Calculated properties

| Compound | Space group | System | Method | Remark | Result |
|---|---|---|---|---|---|
| anatase (TiO$_2$) | - | Pb$_\text{Ti}$, in the growth that favours it most, with chemical potentials relative to the elements of -1.73 eV for Pb and -7.8 eV for Ti | r²SCAN with HSE06 band edges | not checked against measurements | E$_f$(q = 0, E$_F$ = E$_{VBM}$) 2.10 eV; defect formation enthalpy with the Fermi energy at midgap 2.10 eV |
| perovskite-phase SrTiO$_3$ with Ce occupying 1 of the Ti sites in 4 formula units | - | stress-free, space group P1, pseudocubic axes a ≤ b ≤ c, single domain at 0 K and fixed strain | PBEsol | the same calculation in r2SCAN+rVV10 missed its lab check; the cell is polar, so this may be a frozen ferroelectric's response; omits the quantum motion that keeps real SrTiO3 non-polar | secant permittivity along b between ±1 MV/cm 55.4; induced polarisation along the b axis at 1 MV/cm, in the stiffer sense 3.94 μC/cm²; ESD at 1 MV/cm along b (stiffer bias polarity) 1.91 J/cm³; induced polarization along b at 1 MV/cm for the field polarity with the larger response 5.70 μC/cm²; volumetric capacitive energy density at 1 MV cm⁻¹ along b, for the field sign giving the larger induced polarization 3.17 J/cm³ |
| reaction LaCl$_3$(PH$_3$)(g) + e⁻ → LaCl$_3$⁻(g) + PH$_3$(g) | - | - | PBE0-D3(BJ)//ωB97X-D3(BJ) | not checked against measurements | thermochemical threshold at 0 K -0.76 eV |
| decomposition of surface-bound CH$_3$NH to surface-bound CH$_2$NH and hydrogen adatom on Ru(10$\bar{1}$1) | - | - | harmonic transition-state theory on optB88-vdW//rev-vdW-DF2 | the same calculation in rev-vdW-DF2 missed its lab check on barriers | log10 of the forward rate constant in s⁻¹ at 200 °C 7.3; log10 of the forward rate constant in s⁻¹ at 300 °C 8.2; log10 of the forward rate constant in s⁻¹ at 400 °C 8.9; log10 of the backward rate constant in site⁻¹ s⁻¹ at 300 °C and unit coverages 4.1 |
| tetragonal WSi$_2$ | I4/mmm | randomly distributed C_Si substitutional defects, 5.8 per 100 lattice sites, or 9% of the Si sites, atoms at rest, averaged over directions | r²SCAN + Kubo-Greenwood on PBEsol geometries | not checked against measurements; over 15% unsure, as the sampled cells differ; the extrapolation to zero broadening is over 20% unsure; the cells have too few levels near the Fermi level for a sure extrapolation; the host has few or slow carriers, so it may be off severalfold; many defects may have changed form on relaxing; some light atoms bonded to each other | electrical resistivity in the T → 0 limit 75.9 μΩ·cm; specific residual resistivity of the defects ρ$_0$/c 13 μΩ cm per % of sites |
| corundum (Al$_2$O$_3$) | - | Ba$_\text{Al}$, charge -1, Ba relaxed off the site, no free-carrier scattering, averaged over directions | HSE06 (partly with r²SCAN force constants) + T-matrix and Boltzmann transport | the same calculation in r2SCAN missed its lab check on dopants that give free carriers; the defect's scattering is probably a little low | lattice thermal conductivity (LTC) with 1 × 10^17 defects/cm^3 at room temperature 37.3 W m-1 K-1; lattice component of the thermal conductivity at room temperature with 1 × 10¹⁸ defects per cm³ 37.0 W m-1 K-1; lattice thermal conductivity at room temperature for a defect concentration of 1 × 10¹⁹ cm⁻³ 34.7 W m-1 K-1; lattice thermal conductivity κ$_L$ (300 K, 1e20 defects/cm³) 24.7 W m-1 K-1; κ$_{ph}$ (T = 300 K, n$_{def}$ = 1 × 10²¹ cm⁻³) 10.9 W m-1 K-1 |
| NbCl$_5$/Cu(111), clean surface | - | coverage 1.14 per nm², intact | r²SCAN+rVV10 | - | surface preparation energy (distortion to the adsorption geometry) 0.15 eV; ΔE$_{def}$ of the adsorbate 1.76 eV; adsorbate-slab interaction energy, excluding deformation energies -4.08 eV; nonlocal correlation contribution to the adsorption energy (dispersion) -0.80 eV; ZPE change on adsorption -0.01 eV; harmonic wavenumber of the highest-frequency adsorbate mode 382 cm^-1 |
| non-crystalline SiO$_2$ with 4.1 surface OH groups per square nanometer | - | reaction O-H* + RuO4 → O-RuO3(OH)* at a full inhibitor layer of methanesulfonic acid (bound by MeSO3H + OH* → CH3SO3* + H2O; 3.4 per nm²), 1.45 nm² cell | rev-vdW-DF2//r²SCAN+rVV10 | not checked against measurements; one patch of a glass that a learned potential made; the slab has a lower form | energy of the transition state with respect to the separated reactants 1.61 eV; activation barrier from the adsorbed state 2.01 eV; TS energy on the inhibited surface relative to that on the uninhibited surface, each at its best site 0.90 eV; energy of the adsorbed products relative to the separated reactants 1.56 eV |
| bare a-InGaZnO$_4$ surface | - | In atom (bonded to 2 C and N, and to O of the surface) of intact adsorbed (3-dimethylaminopropyl)dimethylindium, coverage 0.86 per nm² | r²SCAN ΔSCF on r²SCAN+rVV10 geometries | not checked against measurements; one small patch, and a learned potential made the glass; partly dissociated, with a bond stretched by over 18%; at best metastable, as a reacted form is lower | core-level In 3d5/2 binding-energy shift (relative to In bonded to 3 C and N in gaseous InMe2(dmp)) 1.64 eV; initial-state part of the In 3d5/2 shift (relative to In bonded to 3 C and N in gaseous InMe2(dmp)) 2.47 eV; final-state (screening) part of the In 3d5/2 shift (relative to In bonded to 3 C and N in gaseous InMe2(dmp)) -0.83 eV |
| clean Si(100)-p(2×2) with buckled dimers | - | Si atom (bonded to O and 3 C) of intact adsorbed SiMe3(OH), coverage 0.85 per nm² | r²SCAN ΔSCF on r²SCAN+rVV10 geometries | not checked against measurements; at best metastable, as a reacted form is lower | core-level Si 2p3/2 binding-energy shift (relative to Si bonded to O and 3 C in gaseous SiMe3(OH)) 0.61 eV; initial-state part of the Si 2p3/2 shift (relative to Si bonded to O and 3 C in gaseous SiMe3(OH)) 2.13 eV; final-state (screening) part of the Si 2p3/2 shift (relative to Si bonded to O and 3 C in gaseous SiMe3(OH)) -1.52 eV |
| NH2 adsorbed on Ir(111) precovered with 1.9 (EtCp) per nm² | - | 1.61 nm² cell | rev-vdW-DF2 | - | closest N(ads)–Ir(surf) contact 2.10 Å; r(N–H) within the adsorbate 1.02 Å |
| orthorhombic Si$_2$ON$_2$ | Cmc2$_1$ | As$_\text{N}$ | r²SCAN with HSE06 band edges | such peaks were too low in GaN | photoluminescence peak energy for radiative recombination of a valence-band hole with the defect in charge state -2 2.90 eV |
| 4H-SiC | P6$_3$mc | Au$_\text{Si}$, 4H polytype, hexagonal (h) Si site, charge -1, 2 unpaired electrons, no free-carrier scattering, averaged over directions | HSE06 (partly with r²SCAN force constants) + T-matrix and Boltzmann transport | the same calculation in r2SCAN missed its lab check on dopants that give free carriers; the defect's scattering is probably a little low; leaves out scattering by the defect's spin or reorientation; from a small supercell, whose images affect the defect strongly; the force constants are rough | lattice thermal conductivity (LTC) with 1 × 10^17 defects/cm^3 at room temperature 462 W m-1 K-1; lattice component of the thermal conductivity at room temperature with 1 × 10¹⁸ defects per cm³ 419 W m-1 K-1; lattice thermal conductivity at room temperature for a defect concentration of 1 × 10¹⁹ cm⁻³ 280 W m-1 K-1; lattice thermal conductivity κ$_L$ (300 K, 1e20 defects/cm³) 103 W m-1 K-1 |
| Al 5-mer on monolayer hexagonal BN | - | lowest form found, unreacted with the surface | PBEsol | the same calculation in r2SCAN+rVV10 missed its lab check | −E$_{form}$ per atom of the adsorbed cluster, relative to isolated adatoms (positive = stable) 1.66 eV; adatom detachment energy (one atom, final state an isolated adatom) 2.39 eV; energy per atom relative to the bulk metal 1.79 eV; average energy per atom needed to remove all atoms of the cluster from the surface to vacuum as free atoms 2.02 eV; reaction energy for dissociation into adsorbed fragments of 3 and 2 atoms 3.13 eV |
| isolated neutral Br–Xe atom pair | - | lowest electronic state found, head-on collision, by centre-of-mass energy | scalar-relativistic LDA | not checked against measurements | minimum internuclear distance at a collision energy of 1 eV 2.335 Å; minimum internuclear distance at a collision energy of 3 eV 2.142 Å; minimum internuclear distance at a collision energy of 10 eV 1.855 Å; minimum internuclear distance at a collision energy of 30 eV 1.555 Å; minimum internuclear distance at a collision energy of 100 eV 1.228 Å; minimum internuclear distance at a collision energy of 300 eV 0.943 Å |
| bcc Mo(110) / 15.5 O atoms per nm² / hcp Ru(0001) junction | - | listed from the bottom up, matched at 14:15 surface cells, strained by up to 1.4%, each crystal's close-packed rows turned from the last one's by 11° | r²SCAN + Landauer transport | this method missed its lab check on sharp joins of pure metals; an idealized interface; a lower structure may exist | areal resistance 4.30 fΩ m²; mean probability of electron backscattering into the lower Mo for incidence from that side 83.1 %; mean electron reflection probability for incidence from the upper Ru 88.1 %; specific Landauer conductance (per unit area) 0.1990 ×10¹⁵ S/m² |
| a free-standing (110) film of 8 cation layers cut from monoclinic (P21/c) HfO2 | - | with 3 NH3 taken up on each face per 38 Å² cell | r²SCAN+rVV10 | not checked against measurements | average bond length d$_{avg}$ between surface NH$_2$ and its 2 coordinating cations 2.26 Å; average Bader charge on surface NH$_2$ groups coordinated to 2 metal atoms -0.62 e; ⟨q$_{Bader}$⟩ of surface NH$_3$ not bound to cations 0.01 e; mean cation–NH$_3$ bond distance for 1-fold coordinated NH$_3$ at the surface 2.32 Å; ⟨q$_{Bader}$⟩ of μ_1-NH$_3$ at the surface 0.06 e; average surface M–O_3c bond length 2.10 Å |
| a-InGaZnO (In:Ga:Zn = 4:1:1) | - | O atom (bonded to 2 In and 1 Ga; 2.39 Å from the defect) at an O vacancy holding two H (charge 0; as two H on metals; the missing O was bonded to 3 In and 1 Ga; nearest metals In at 2.2 Å, In at 2.2 Å, In at 2.2 Å, Ga at 2.3 Å and In at 3.1 Å) | r²SCAN | such values missed their lab check; a learned potential made the glass | oxygen-17 quadrupolar coupling C_Q 4.16 MHz; quadrupolar asymmetry parameter η$_Q$ 0.50 |
| hexagonal Co | P6$_3$/mmc | vacancy-trapped oxygen, ferromagnetic, O next to 5 Co, including the vacancy's formation, O taken from O2 gas | PBEsol on rescaled RPBE geometries | not checked against measurements | heat of solution without zero-point correction 0.84 eV; dissolution energy with RPBE zero-point correction 0.87 eV |
| reaction Mo((CH3)3CN)2Cl2* + Si(CH3)3* → Mo((CH3)3CN)2Cl* + SiCl(CH3)3* on Mo(110) | - | - | harmonic transition-state theory on r²SCAN+rVV10//rev-vdW-DF2 | the same calculation in rev-vdW-DF2 missed its lab check on barriers | log10 of the forward reaction rate per site in s⁻¹ at unit coverages and 200 °C -9.9; log10 of the forward reaction rate per site in s⁻¹ at unit coverages and 300 °C -5.7; log10 of the forward reaction rate per site in s⁻¹ at unit coverages and 400 °C -2.7; log10 of the backward rate constant in site⁻¹ s⁻¹ at 300 °C and unit coverages 7.0 |
| Si$_3$Ge (P-4m2) at a substitutional Sb doping level of 1.5×10²¹/cm³ (4.17% of Si positions) | - | ordered alloy, periodic array of neutral dopants, site beside 2 Si and 2 Ge, at the undoped r2SCAN lattice, site symmetry mm2, no spin-orbit coupling | HSE06 on r²SCAN geometries | this method missed its lab check; another form is close in energy, and other methods may prefer it | optical effective mass for E ∥ c (pure host, rigid bands, equal electron count) 0.470 m_e; Drude effective mass transverse to the c axis of the dopant-free host with the same number of electrons in rigid bands 0.435 m_e |
| gaseous SnH3(NCO)⁻ | - | doublet, anion of: trihydrido(isocyanato)tin | ωB97X-D3(BJ) | - | highest Hirshfeld atomic spin density on any H atom 0.17; Hirshfeld spin population on the isocyanato ligand 0.17 |
| orthorhombic NiSi | Pnma | interstitial P diffusion, at rest P takes a site of Ni and pushes that atom out, in the slowest direction, along [001] | r²SCAN+rVV10 + harmonic transition-state theory on rescaled r²SCAN geometries and vibrations | not checked against measurements; one saddle of the network is mostly a move of host atoms, with an assumed prefactor; most of the impurity would be trapped at vacancies, so a measured diffusivity would be lower; reaching this path from the most stable site may cost more | log10 of the diffusion coefficient in m²/s at 100 °C -31.4; log10 of the diffusion coefficient in m²/s at 400 °C -20.1; log10 of the diffusion coefficient in m²/s at 800 °C -15.0; effective activation energy of diffusivity, −k$_B$ d(ln D)/d(1/T), at 400 °C 1.88 eV; log10 of the diffusion pre-exponential factor D$_0$ (m²/s) at 400 °C -6.0 |
| gas-phase reaction MoCl3(NMe2)2 → MoCl2(NMe2)2 + Cl | - | - | PBE0-D3(BJ) | a ground state's spin is unsure | bond strength as the dissociation enthalpy at T = 298 K 284.8 kJ/mol; molar reaction entropy Δ_rS_m at 298 K and 1 bar 122 J/(mol K) |